Computed values

Calculations on BaAu2Si (P63/mmc) with DFT-PBEsol yield a formation energy of -0.5 eV atom⁻¹.

Calculations on SnCdCu2SeTe3 (Cm, #8) with DFT-r2SCAN yield a formation energy of -0.3 eV atom⁻¹.

Calculations on CdAu2SiSe4 (Pmn21, #31) with vdW-DF (remark: doubtful: it includes the strain energy of another functional's geometry) yield a formation energy of -0.2 eV atom⁻¹.

With DFT (LDA), we obtain for IrTi (Pmma, #51) (remark: doubtful: it includes the strain energy of another functional's geometry) a formation energy of -0.9 eV atom⁻¹.

With BEEF-vdW, we obtain for AuPt4CrP (P4/mmm, #123) a formation energy of -0.2 eV atom⁻¹.

Calculations on Zr2Br5Cl (Amm2, #38) with DFT-PBEsol (remark: doubtful: it includes the strain energy of another functional's geometry) yield a formation energy of -1.6 eV atom⁻¹.

With SOGGA, we obtain for TaW2TiC4 (C2/m, #12) (remark: doubtful: it includes the strain energy of another functional's geometry) a formation energy of -0.4 eV atom⁻¹.

Calculations on PbSnBe2P4 (I-4, #82) with DFT-PBEsol yield a formation energy of -0.1 eV atom⁻¹.

Calculations on TiMoPtSi3 (Amm2) with vdW-DF3-opt1 (remark: doubtful: it includes the strain energy of another functional's geometry) yield a formation energy of -0.4 eV atom⁻¹.

With PET-OMAD-S (machine-learned potential), we obtain for Ga2InBP4 (P1, #1) a formation energy of -0.1 eV atom⁻¹.

Calculations on CsPbCO3F (P-6m2) with WC yield a formation energy of -1.8 eV atom⁻¹.

With SevenNet-l3i5 (machine-learned potential), we obtain for NiCo3 (Pmmn, #59) a formation energy of 0.0 eV atom⁻¹.

With DFT-r2SCAN, we obtain for W2Rh2CoAl5 (P1) (P1 order) a formation energy of -0.5 eV atom⁻¹.

With SCAN+rVV10, we obtain for MnHgH6 (C2/m, #12) a formation energy of 0.4 eV atom⁻¹.

With r²SCAN-L, we obtain for Al3Pd4Hf (R-3m, #166) a formation energy of -0.8 eV atom⁻¹.

With PET-OMat-S (machine-learned potential), we obtain for Zn2Ni3Y3N2 (R-3m, #166) a formation energy of -0.4 eV atom⁻¹.

With DFT-r2SCAN, we obtain for W3SeS (Cmcm, #63) (remark: doubtful: it includes the strain energy of another functional's geometry) a formation energy of 0.1 eV atom⁻¹.

Calculations on Mg2Gd3Cd (Cmmm) with PET-OMat-S (machine-learned potential) yield a formation energy of -0.2 eV atom⁻¹.

Calculations on Ta5V2 (I4/mmm, #139) with MACE-MPA-0 (machine-learned potential) yield a formation energy of 0.0 eV atom⁻¹.

Calculations on V2AlO6 (C2/m) with optB88-vdW (remark: doubtful: it includes the strain energy of another functional's geometry) yield a formation energy of -2.7 eV atom⁻¹.

With rev-vdW-DF2, we obtain for TiMo2S8 (C2/m) a formation energy of -0.6 eV atom⁻¹.

Calculations on TiSr2Ba2GeS8 (Pm, #6) with MS1 (remark: doubtful: it includes the strain energy of another functional's geometry) yield a formation energy of -1.8 eV atom⁻¹.

With AM05, we obtain for Zn4Pt3 (R-3m, #166) (remark: doubtful: it includes the strain energy of another functional's geometry) a formation energy of -0.4 eV atom⁻¹.

With DFT-HSE06, we obtain for HfTi2VN4 (Cm) (remark: doubtful: it includes the strain energy of another functional's geometry) a formation energy of -1.7 eV atom⁻¹.